Simulation summary

r2SCAN run on orthorhombic V₄P₃ [No. 63], interchange of one P atom and one V atom, charge: 0 finished: site-exchange energy for two neighboring atoms = 4.91 eV
r2SCAN+U run on orthorhombic Mn₂(PO₄)Cl [No. 33], interchange of one Cl atom and one O atom, charge: 0 finished: site-exchange energy for two neighboring atoms = 3.50 eV
r2SCAN run on CeAuSn [P63mc], Au and Sn on each other's sites, charge: 0 finished: site-exchange energy for two neighboring atoms = 1.39 eV
r2SCAN run on tetragonal ZrIn₃ [No. 139], interchange of one In atom and one Zr atom, charge: 0 finished: site-exchange energy for two neighboring atoms = 1.76 eV
r2SCAN run on two-layer pseudowollastonite (CaSiO3) [C2/c], Ca and Si on each other's sites, charge: 0 (remark: ends as another defect, in which an exchanged atom lies far from the site that it was given) finished: site-exchange energy for two neighboring atoms = 4.66 eV
r2SCAN run on hexagonal NiNb₃S₆ [No. 182], interchange of one Nb atom and one Ni atom, charge: 0 finished: site-exchange energy for two neighboring atoms = 2.17 eV
r2SCAN run on tetragonal ordered Hf₀.₅Ti₀.₅N [No. 123], interchange of one Hf atom and one Ti atom, charge: 0 finished: site-exchange energy for two neighboring atoms = -0.12 eV
r2SCAN run on trigonal CaZn₂As₂ [No. 164], interchange of one Ca atom and one Zn atom, charge: 0 finished: site-exchange energy for two neighboring atoms = 2.69 eV
r2SCAN run on CuAl2-type FeGe₂, interchange of one Fe atom and one Ge atom, charge: 0 finished: site-exchange energy for two neighboring atoms = 2.84 eV
r2SCAN+rVV10 run on hexagonal ordered W₀.₇₅Mo₀.₂₅S₂ [No. 187], interchange of one Mo atom and one W atom, charge: 0 finished: site-exchange energy for two neighboring atoms = -0.04 eV
r2SCAN run on Mg2Rh5ZnB2 [P4/mbm], Mg and Zn on each other's sites, charge: 0 finished: site-exchange energy for two neighboring atoms = 1.07 eV
r2SCAN run on orthorhombic Fe₁₃Ga₃ [No. 38], interchange of one Fe atom and one Ga atom, charge: 0 finished: site-exchange energy for two neighboring atoms = 0.05 eV
r2SCAN run on tetragonal LaScSi [No. 139], interchange of one La atom and one Sc atom, charge: 0 finished: site-exchange energy for two neighboring atoms = 1.65 eV
r2SCAN run on 211 MAX phase Hf₂AlC, interchange of one Al atom and one Hf atom, charge: 0 finished: site-exchange energy for two neighboring atoms = 3.54 eV
r2SCAN+rVV10 run on hexagonal ordered W₀.₇₅Mo₀.₂₅Se₂ [No. 187], interchange of one Mo atom and one W atom, charge: 0 finished: site-exchange energy for two neighboring atoms = -0.03 eV
r2SCAN run on B2 PdIn, interchange of one In atom and one Pd atom, charge: 0 finished: site-exchange energy for two neighboring atoms = 1.36 eV
r2SCAN+U run on MnAlF5 [Cmcm], Al and Mn on each other's sites, charge: 0 finished: site-exchange energy for two neighboring atoms = 1.59 eV
r2SCAN run on rhombohedral RbLaO₂ [No. 166], interchange of one La atom and one Rb atom, charge: 0 finished: site-exchange energy for two neighboring atoms = 2.22 eV
r2SCAN run on V3Ni20B6 [Fm-3m], Ni and V on each other's sites, charge: 0 finished: site-exchange energy for two neighboring atoms = 0.99 eV
r2SCAN+rVV10 run on tetragonal ordered Hg₀.₂₅Cd₀.₇₅Te [No. 115], interchange of one Cd atom and one Hg atom, charge: 0 finished: site-exchange energy for two neighboring atoms = 0.00 eV
r2SCAN+rVV10 run on HgCdTe2 [P-4m2], Cd and Hg on each other's sites, charge: 0 finished: site-exchange energy for two neighboring atoms = -0.01 eV
r2SCAN run on orthorhombic BaSi [No. 63], interchange of one Ba atom and one Si atom, charge: 0 (remark: ends as another defect, in which an exchanged atom lies far from the site that it was given) finished: site-exchange energy for two neighboring atoms = 4.29 eV
r2SCAN run on monoclinic Sr₅CaO₆ [No. 12], interchange of one Ca atom and one Sr atom, charge: 0 finished: site-exchange energy for two neighboring atoms = 0.01 eV
r2SCAN run on AlB2-type ScB2 [P6/mmm], B and Sc on each other's sites, charge: 0 (remark: ends as another defect, in which an exchanged atom lies far from the site that it was given) finished: site-exchange energy for two neighboring atoms = 10.91 eV
r2SCAN run on α-SnWO₄, interchange of one Sn atom and one W atom, charge: 0 finished: site-exchange energy for two neighboring atoms = 3.25 eV
r2SCAN run on CrB-type ZrAl, interchange of one Al atom and one Zr atom, charge: 0 finished: site-exchange energy for two neighboring atoms = 2.25 eV
r2SCAN run on cubic AgSbO₃ [No. 227], interchange of one Ag atom and one Sb atom, charge: 0 (remark: Another defect let the crystal relax to a form that is 4 meV per atom lower, so the crystal is unstable at 0 K) finished: site-exchange energy for two neighboring atoms = 4.95 eV
r2SCAN run on tetragonal Ca₂ZnN₂ [No. 139], interchange of one Ca atom and one Zn atom, charge: 0 (remark: ends as another defect, in which an exchanged atom lies far from the site that it was given) finished: site-exchange energy for two neighboring atoms = 3.70 eV
r2SCAN run on tetragonal SrPd₂Si₂ [No. 139], interchange of one Pd atom and one Si atom, charge: 0 finished: site-exchange energy for two neighboring atoms = 0.88 eV
r2SCAN run on tetragonal Ba₂AgZn₄Ga₃ [No. 115], interchange of one Ga atom and one Zn atom, charge: 0 finished: site-exchange energy for two neighboring atoms = 0.00 eV
r2SCAN run on inverse perovskite Ti₃InN, interchange of one In atom and one Ti atom, charge: 0 finished: site-exchange energy for two neighboring atoms = 3.27 eV
r2SCAN run on orthorhombic Ni₂Ge [No. 62], interchange of one Ge atom and one Ni atom, charge: 0 finished: site-exchange energy for two neighboring atoms = 2.20 eV